DFT-r2SCAN run on rhombohedral Ca2Pd5Au12(10-11) slab [R-3m] (remark: on (10−11), next to Au and Pd) finished: adsorption energy ΔE_ads of H2 dissociated into neighboring fragments, calculated with r2SCAN = -0.63 eV
DFT-r2SCAN run on Ba2Sn3Sb6 [Pnma], (001) surface (remark: on (001), next to Sb and Sn) finished: adsorption energy ΔE_ads of H2 dissociated into neighboring fragments, calculated with r2SCAN = 0.29 eV
DFT-r2SCAN run on LaMg3Ag2 [P6/mmm], (30-31) surface (remark: on (30−31), next to La and Mg) finished: adsorption energy ΔE_ads of H2 dissociated into neighboring fragments, calculated with r2SCAN = -1.36 eV
DFT-r2SCAN run on hexagonal Ce2Co12P7(12-31) slab [P-6] (remark: on the CoP2 side of (12−31), next to Co) finished: adsorption energy ΔE_ads of H2 dissociated into neighboring fragments, calculated with r2SCAN = -0.43 eV
DFT-r2SCAN run on Ga2GeTe [I-42d], (110) surface (remark: on (110), next to Ga and Ge) finished: adsorption energy ΔE_ads of H2 dissociated into neighboring fragments, calculated with r2SCAN = -0.69 eV
DFT-r2SCAN run on monoclinic Cu2CdGeTe3S(010) slab [Cm] (remark: on (010), next to Cd, Cu and Te) finished: adsorption energy ΔE_ads of H2 dissociated into neighboring fragments, calculated with r2SCAN = 0.47 eV
DFT-r2SCAN run on orthorhombic Y3GaO(100) slab [Pnma] (remark: on (100), next to Y) finished: adsorption energy ΔE_ads of H2 dissociated into neighboring fragments, calculated with r2SCAN = -2.01 eV
DFT-r2SCAN run on orthorhombic V5GeSi2(111) slab [Fmmm] (remark: on (111), next to V) finished: adsorption energy ΔE_ads of H2 dissociated into neighboring fragments, calculated with r2SCAN = -0.99 eV